* RbLuZnSe3 in #63: r²SCAN+rVV10 Fröhlich coupling constant for holes 2.16, large hole polaron binding energy 47.8 meV, Fröhlich polaron mass for holes 0.969 m₀, mode-averaged longitudinal polar-optical phonon energy 22 meV, ε_static (polaron model input) 10.6